An Al atom occupying a Cd lattice site (site 4 of 4) in trigonal MgCd$_{2}$S$_{3}$ (P3m1, trigonal) (1/12 substitution) was studied in PBEsol+D3(BJ) (remark: doubtful: it includes the strain energy of another functional's geometry), where its substitutional energy equals 0.11 eV.